Task: estimate the r2SCAN result for Ti7Zn2In3 in No. 69.
Answer: 11 component of the elastic stiffness tensor in Voigt notation 205 GPa, 12 component of the elastic stiffness tensor in Voigt notation 71.9 GPa, 13 component of the elastic stiffness tensor in Voigt notation 30.4 GPa, 22 component of the elastic stiffness tensor in Voigt notation 148 GPa, 23 component of the elastic stiffness tensor in Voigt notation 81.1 GPa and 33 component of the elastic stiffness tensor in Voigt notation 199 GPa